DFT results

When MgMnV4O8 [Imm2] is calculated with r2SCAN, the largest spin moment on one atom is 4.420 μB.
We ran r2SCAN on LiVF4 [P21/c, no. 14] and found that its largest spin moment on one atom is 1.880 μB.
When BaSr2Cr2O6 [I4/mmm, no. 139] is calculated with PBE+U, the largest spin moment on one atom is 2.900 μB.
When AgVGe2O6 [C2/c] is calculated with r2SCAN, the largest spin moment on one atom is 1.850 μB.
We ran PBEsol on LiSrTiH6 [F-43m, no. 216] (-3% [111] uniaxial strain) and found that its largest spin moment on one atom is 0.640 μB, its energy relative to the unstrained cell is 1.267 meV/atom and its uniaxial stress, positive in tension is -0.594 GPa.
When MnAl2O4 [Fd-3m, no. 227] (lattice parameters set to MnV2O4 values) is calculated with optB86b-vdW+U, the largest spin moment on one atom is 4.590 μB. Measurements on unstrained MnAl2O4 (cubic, Fd-3m) find an ordered moment of 3.91 μB (for Mn, 4.2 K).
We ran r2SCAN on NiMn [P4/mmm, no. 123] (+0.75% [001] uniaxial strain) and found that its largest spin moment on one atom is 3.308 μB.
We ran WC on VS [R-3m, no. 166] and found that its largest spin moment on one atom is 2.122 μB.
When Mo2F5 [C2/c] is calculated with HSE06 (remark: not the ground state), the largest spin moment on one atom is 2.146 μB.
We ran PBEsol on ZnMnTe2 [Cm, no. 8] and found that its largest spin moment on one atom is 3.946 μB.
We ran PBE+U on MgEu4Rh [F-43m, no. 216] and found that its largest spin moment on one atom is 6.820 μB.
When VSe2 [P-3m1, no. 164] (+2.25% biaxial strain parallel to (0001)) is calculated with HSEsol, the largest spin moment on one atom is 1.415 μB.